DFT results

With PBEsol ΔSCF on r2SCAN+rVV10 geometries, we obtain for a surface Si atom (bonded to 3 Co and Si, and to N of the adsorbate; 0.1 Å above the adsorbate-free surface's top heavy atom) beside intact adsorbed Al(NMe2)3 on Si-terminated bare CoSi2(111) surface (outermost trilayer Si-Co-Si) (coverage 0.91 per nm²) (remark: its lab check passed, but had no case like this) a Si 2p3/2 core-level binding energy (CLBE, Fermi-level reference, aligned to one measured peak) of 99.64 eV and a Si 2p3/2 relative binding energy (substrate line set to zero) of 0.06 eV.

With HSE06 ΔSCF on r2SCAN+rVV10 geometries, we obtain for a Si atom (in C4H12NO3Si; bonded to 2 H and N, and to O of the surface) of the adsorbed product of the step O-SiH2(NEt2)* + O3 → O-SiH2(NEtCHMe-OOOH)* (earlier: SiH2(NEt2)2 binds at O-H and loses NEt2 as HNEt2) on α-cristobalite SiO2(101) with 4.9 single silanols per nm² (coverage 0.61 per nm²) (remark: its lab check passed, but had no case like this; the product may have lower forms) an E_B(Si 2p3/2) (adsorbate-free surface E_vac = 0, calibrated to one experimental line) of 107.28 eV and a Si 2p3/2 relative binding energy (substrate line set to zero) of -1.41 eV.

With RPBE ΔSCF on r2SCAN+rVV10 geometries, we obtain for a surface Si atom (bonded to 4 Ti and Si, and to Ti of the adsorbate; 0.1 Å above the adsorbate-free surface's top heavy atom) beside reacted TiCp(NMe2)3 (split into C6H18N3Ti (on Si and Ti) and C5H5 (on Ti)) on clean C54-TiSi2(001) (coverage 0.64 per nm²) (remark: its lab check passed, but had no case like this; the thin slab distorts; the surface is metastable, as it has a lower form; other products may be lower) a Si 2p3/2 core-level binding energy (CLBE, Fermi-level reference, aligned to one measured peak) of 99.12 eV and a Si 2p3/2 relative binding energy (substrate line set to zero) of 0.04 eV.

Calculations on a Si atom (in C3H9Si; bonded to 3 C, and to F of the surface) of reacted SiMe3Cl (split into C3H9Si (on F) and Cl (on Ga)) on fluorinated β-Ga2O3(010) with 2.9 terminal and 8.7 bridging F per nm² (coverage 0.73 per nm²) with HSE06 ΔSCF on r2SCAN+rVV10 geometries (remark: its lab check passed, but had no case like this; the surface is metastable, as it has a lower form; other products may be lower) yield an E_B(Si 2p3/2) (adsorbate-free surface E_vac = 0, calibrated to one experimental line) of 107.55 eV.

Calculations on a Si atom (in a molecule with no bond to the surface; bonded to C and 3 Cl) of intact adsorbed Si(nPr)Cl3 on clean Cu(111) surface (coverage 1.14 per nm²) with r2SCAN ΔSCF on r2SCAN+rVV10 geometries (remark: its lab check passed, but had no case like this; at best metastable, as a reacted form is lower; a charge-transfer final state, so the main line may lie higher) yield a Si 2p3/2 core-level binding energy (CLBE, Fermi-level reference, aligned to one measured peak) of 102.96 eV.

With PBEsol ΔSCF on r2SCAN+rVV10 geometries, we obtain for a surface Si atom (bonded to H and 2 Si, and to Br of the adsorbate; 0.6 Å above the adsorbate-free surface's top heavy atom) beside reacted Br2 (split into 2 × Br (on Si)) on Si(111):H with a single H on every topmost Si atom (coverage 0.87 per nm²) (remark: its lab check passed, but had no case like this; other products may be lower) an E_B(Si 2p3/2) (adsorbate-free surface E_vac = 0, calibrated to one experimental line) of 104.93 eV and a Si 2p3/2 relative binding energy (substrate line set to zero) of 0.81 eV.

With r2SCAN ΔSCF on r2SCAN+rVV10 geometries, we obtain for a Si atom (bonded to 4 H, and to O of the surface) of intact adsorbed SiH4 on clean monoclinic HfO2(-111) surface (coverage 0.76 per nm²) (remark: its lab check passed, but had no case like this; at best metastable, as a reacted form is lower) an E_B(Si 2p3/2) (adsorbate-free surface E_vac = 0, calibrated to one experimental line) of 105.77 eV.

Calculations on a surface Si atom (bonded to 3 N; 0.1 Å below the adsorbate-free surface's top heavy atom) beside intact adsorbed O3 on adsorbate-free β-Si3N4(10-10) (coverage 0.76 per nm²) with PBEsol ΔSCF on r2SCAN+rVV10 geometries (remark: its lab check passed, but had no case like this; a bond of the surface opens) yield an E_B(Si 2p3/2) (adsorbate-free surface E_vac = 0, calibrated to one experimental line) of 108.35 eV and a Si 2p3/2 relative binding energy (substrate line set to zero) of 1.08 eV.

Calculations on a Si atom (in C4H10NSi; bonded to N and 2 C, and to 2 Ti of the surface) of reacted SiMe2(NMe2)2 (split into C4H10NSi (on Ti), 2 × H (on Ti) and C2H6N (on Ti)) on clean Ti(0001) surface (coverage 0.84 per nm²) with PBEsol ΔSCF on r2SCAN+rVV10 geometries (remark: its lab check passed, but had no case like this; other products may be lower) yield a Si 2p3/2 core-level binding energy (CLBE, Fermi-level reference, aligned to one measured peak) of 100.23 eV.

With RPBE ΔSCF on r2SCAN+rVV10 geometries, we obtain for a Si atom (bonded to 3 H and N, and to 2 Ni of the surface) of intact adsorbed SiH3(NEt2) on bare Pnma-NiSi(010) (shortest cell edge along b) (coverage 0.89 per nm²) (remark: its lab check passed, but had no case like this; the thin slab distorts; the surface is metastable, as it has a lower form) a Si 2p3/2 core-level binding energy (CLBE, Fermi-level reference, aligned to one measured peak) of 100.99 eV and a Si 2p3/2 relative binding energy (substrate line set to zero) of 1.32 eV.

With r2SCAN ΔSCF on r2SCAN+rVV10 geometries, we obtain for a surface Si atom (bonded to 3 Ge, and to Cl of the adsorbate; 0.5 Å below the adsorbate-free surface's top heavy atom) beside reacted SiH2Cl2 (split into ClH2Si (on Ge) and Cl (on Si)) on clean Si0.5Ge0.5(100)-p(2×2) with buckled dimers (coverage 0.82 per nm²) (remark: its lab check passed, but had no case like this; one random arrangement of the alloy; other products may be lower) an E_B(Si 2p3/2) (adsorbate-free surface E_vac = 0, calibrated to one experimental line) of 105.03 eV, a Si 2p3/2 relative binding energy (substrate line set to zero) of 0.82 eV, an initial-state component of the Si 2p3/2 binding energy shift with respect to the substrate line of 0.65 eV and a screening component of the substrate-referenced silicon 2p3/2 binding-energy shift of 0.17 eV.

Calculations on a Si atom (in C3H9Si; bonded to 3 C, and to O of the surface) of reacted SiMe3(OMe) (split into C3H9Si (on O) and CH3O (on Zr)) on clean monoclinic ZrO2(-111) surface (coverage 0.75 per nm²) with PBEsol ΔSCF on r2SCAN+rVV10 geometries (remark: its lab check passed, but had no case like this; other products may be lower) yield an E_B(Si 2p3/2) (adsorbate-free surface E_vac = 0, calibrated to one experimental line) of 105.95 eV.